Simulation summary

- Au5 La2 Zn5 (Pmmm): r²SCAN average volume per atom 19.5 Å3/atom
- C7H18N2O6 (P2_1): r2SCAN+rVV10 average volume per atom 8.2 Å3/atom
- Fr4 O7 Pd1 Si2 (P-1): r²SCAN average volume per atom 22.2 Å3/atom
- C16H10O5 (Pc): r2SCAN+rVV10 average volume per atom 9.6 Å3/atom
- Co2 Ni5 (C2/c): r²SCAN average volume per atom 10.6 Å3/atom
- Ga4 Ni2 Ru1 Y1 (R-3m): r²SCAN average volume per atom 15.6 Å3/atom
- Co3 Mn3 O16 Sn2 (Cm): r2SCAN+U average volume per atom 10.7 Å3/atom
- H6 O12 P3 Sc1 (R3c): r²SCAN average volume per atom 11.8 Å3/atom